Computed values

rMS-RPBEl run on Sc₄SnSe₃ [Cmmm], -0.75% equibiaxial strain in (010) finished: electronic DOS in a window of about ±0.2 eV centered on the Fermi energy = 0.432 states/eV per atom
DFT (LDA) run on Hf2ZrN2 [R3m], at 5 GPa finished: electronic DOS in a window of about ±0.2 eV centered on the Fermi energy = 0.451 states/eV per atom